Computed values

| crystal | symmetry | theory | remark | net magnetic moment μ [μB per atom] | measured |
|---|---|---|---|---|---|
| nickel | - | AM05 | - | 0.66 | saturation moment per atom = 0.6 μB (bulk value) |
| SbNiO3 | Pnma | r2SCAN | not the ground state | 0.37 | - |
| Ag₂Au₆Mn | C2/m, #12 | r2SCAN | - | 0.49 | - |
| AuCoMn₂Sb₂ | P-4m2, #115 | PBEsol | - | 1.33 | - |